Simulation summary

C substituting for O (3-fold site) in CaPt2AuO6 in C2/m (1 in 18) was studied in GGA-PBEsol, where its mean density of states in a window of roughly ±0.4 eV centred on EF equals 0.295 states/eV per atom.

Within HSE, a neutral Zn vacancy (4-fold site) in Sr2Zn3InAl4 in P-4m2 (30-atom cell) is found to have a mean density of states in a window of roughly ±0.4 eV centred on EF of 0.298 states/eV per atom.

Within BEEF-vdW, Mg_In in Sr-Au-In-Sn compound Sr2Au4InSn3 in P-4m2 (1 in 4) is found to have a mean density of states in a window of roughly ±0.4 eV centred on EF of 0.400 states/eV per atom.

A neutral N vacancy (site 3 of 4) in Al6N4PSb in Cm (24-atom cell) was studied in mBEEF, where its mean density of states in a window of roughly ±0.4 eV centred on EF equals 0.119 states/eV per atom.

Neutral Nb_Be (12-fold site) in Be-Nb compound Be12Nb in I4/mmm (52-atom cell) was studied in SCAN, where its mean density of states in a window of roughly ±0.4 eV centred on EF equals 0.192 states/eV per atom.

CaMgIn in P31m was studied in LDA, where its mean density of states in a window of roughly ±0.4 eV centred on EF equals 0.593 states/eV per atom.

Neutral Ni_i in Ru-Ni-Al compound RuNiAl12 in Amm2 (28-atom cell) was studied in OFR2, where its mean density of states in a window of roughly ±0.4 eV centred on EF equals 0.390 states/eV per atom.

Zn_Cu (next to 2 Cu and 10 Pt) in Pt-Cu compound Pt2Cu in C2/m (8.33% Zn) was studied in HSE, where its mean density of states in a window of roughly ±0.4 eV centred on EF equals 0.538 states/eV per atom.